Computed values

bare cubic TaN(100), distorted, surface Ta atom (bonded to 5 N, and to F of the adsorbate; 0.5 Å below the adsorbate-free surface's top heavy atom) beside adsorbed atomic F, coverage 0.65 per nm² by PBEsol ΔSCF on r²SCAN+rVV10 geometries (remark: its lab check passed, but had no case like this; the thin slab distorts; the surface is metastable, as it has a lower form; the slab is probably too thin, so it may be 0.4 eV off) => Ta 4f7/2 core-level shift with respect to the substrate line 0.21 eV